Calculated properties

BEEF-vdW on rescaled rev-vdW-DF2 geometries gives subsurface interstitial N under the Mo/Si-terminated tetragonal MoSi2(110) surface (the most weakly bound atom of an adsorbed layer of 5.6 N atoms/nm² (3 per cell), with the others left on the surface, most stable site 2.15 to 4.3 Å deep) (remark: the same calculation in rev-vdW-DF2 missed its lab check on pure metals) an energy relative to N on the surface of 2.91 eV. RPBE on rescaled rev-vdW-DF2 geometries predicts that subsurface N (interstitial) at stepped Rh(211) (the most weakly bound atom of an adsorbed layer of 9.9 N atoms/nm² (7 per cell), with the others left on the surface, most stable site up to 2.15 Å deep) (remark: the same calculation in rev-vdW-DF2 missed its lab check on pure metals; a whole plane shifted sideways, so it may depend on the slab's size; reference state: metastable, as a structure with two adatoms bonded lies lower) has an energy relative to N on the surface of 0.14 eV. r2SCAN+rVV10 on rescaled rev-vdW-DF2 geometries gives N at a subsurface interstitial site of Ru(10-10) (the most weakly bound atom of an adsorbed layer of 4.3 N atoms/nm² (3 per cell), with the others left on the surface, most stable site up to 2.15 Å deep) (remark: the same calculation in rev-vdW-DF2 missed its lab check on pure metals) an energy relative to N on the surface of 1.56 eV. RPBE on rescaled rev-vdW-DF2 geometries predicts that subsurface interstitial N under the Al/Ru-terminated RuAl(110) surface (the most weakly bound atom of an adsorbed layer of 5.3 N atoms/nm² (4 per cell), with the others left on the surface, most stable site 2.15 to 4.3 Å deep) (remark: the same calculation in rev-vdW-DF2 missed its lab check on pure metals) has an energy relative to N on the surface of 1.13 eV. r2SCAN+rVV10 on rescaled rev-vdW-DF2 geometries gives N at a subsurface interstitial site of the Co/Si-terminated CoSi(100) surface (the most weakly bound atom of an adsorbed layer of 5.1 N atoms/nm² (4 per cell), with the others left on the surface, most stable site 2.15 to 4.3 Å deep) (remark: the same calculation in rev-vdW-DF2 missed its lab check on pure metals; the slab may have a lower magnetic state; reference state: metastable, as a structure with two adatoms bonded lies lower) an energy relative to N on the surface of 2.23 eV.